First-principles data

rev-vdW-DF2 run on AlH(N(CH3)2) adsorbed on Al-terminated θ-CuAl2(001) finished: shortest Al_ads–Al_surf distance = 2.60 Å, nearest surface Al distance from adsorbate N = 1.99 Å, Al-N bond length of the adsorbed species = 1.98 Å, C-N bond length of the adsorbed species = 1.48 Å, Al-H bond length of the adsorbed species = 1.60 Å
rev-vdW-DF2 run on Al(CH₃)₃ coadsorbed with a pre-existing acetylacetonate adlayer (2.5 acac per nm²) on an Al/Sc-terminated Al₃Sc(111) slab, 2.03 nm² cell, acac: acetylacetonate (remark: the layer rearranges into a higher form than its reference, and a lower one may exist) finished: shortest Al_ads–Al_surf distance = 2.82 Å, nearest surface Sc distance from adsorbate Al = 3.07 Å, nearest surface Sc distance from adsorbate C = 2.71 Å, maximum Al-C bond length within the adsorbate = 2.04 Å